Q: What does DD-PBE0 on HSE06 geometries give for a F–N defect pair (F_{i}–N_{O}) in monoclinic ZrO2 (#14) (charge -1, spin 1/2, on the O site with 3 Zr at a mean 2.09 Å, about C1 symmetry, nucleus: Zr with 6 O at 2.08 to 2.32 Å, 1 N at 2.12 Å and 1 F at 2.28 Å, 2.12 Å from the atom with the most spin) (remark: this charge is never the stable one; the isotropic part is numerically unsure by about 3 MHz; the isotropic part lacks core polarization)?
A: The a_iso(⁹¹Zr) is -6.36 MHz.

Q: What does PBEsol on HSE06 geometries give for Cr replacing Hf (CrHf) in ordered Hf0.5Zr0.5O2 (#7) (polar orthorhombic phase, Hf and Zr in alternate (001) planes, charge -2, spin 2, about C1 symmetry, nucleus: Zr with 7 O at 2.05 to 2.24 Å, 3.39 Å from the atom with the most spin) (remark: hardly checked against measurements for such a metal; the isotropic part is numerically unsure by about 3 MHz; the isotropic part lacks core polarization)?
A: The a_iso(⁹¹Zr) is -1.18 MHz.

Q: What does PBEsol on HSE06 geometries give for Zr on Hf's site next to interstitial H in monoclinic HfO2 (P21/c) (charge 0, spin 1/2, about C1 symmetry, nucleus: Zr with 7 O at 2.14 to 2.25 Å and 1 H at 2.34 Å, part of the defect and with the most spin) (remark: hardly checked against measurements for such a metal; this charge is never the stable one; much of the isotropic part may be the PAW potential's error; the isotropic part is numerically unsure by about 3 MHz; the orbital term is left out, and may be large; the isotropic part lacks core polarization)?
A: The a_iso(⁹¹Zr) is 51.2 MHz.

Task: estimate the r2SCAN on HSE06 geometries result for S on N's site next to Zr on Al's site in wurtzite AlN (P63mc) (charge -1, spin 1/2, about C1 symmetry, nucleus: Zr with 4 N at 2.13 to 2.50 Å and 1 S at 2.42 Å, part of the defect and with the most spin) (remark: hardly checked against measurements for such a metal; the ground state is unsure; much of the isotropic part may be the PAW potential's error; the isotropic part is numerically unsure by about 3 MHz; the orbital term is left out, and may be large; the isotropic part lacks core polarization; in a test radical the isotropic part was over 25% off the all-electron value).
Answer: a_iso(⁹¹Zr) 43.0 MHz

Task: estimate the PBEsol on HSE06 geometries result for Y on Zr's site next to interstitial H in ZrSiO4 (I41/amd) (charge -1, spin 1/2, about C1 symmetry, nucleus: Zr with 8 O at 2.16 to 2.35 Å and 1 H at 2.55 Å, with the most spin) (remark: hardly checked against measurements for such a metal; this charge is never the stable one; much of the isotropic part may be the PAW potential's error; the isotropic part is numerically unsure by about 3 MHz; the orbital term is left out, and may be large; the isotropic part lacks core polarization).
Answer: a_iso(⁹¹Zr) 95.6 MHz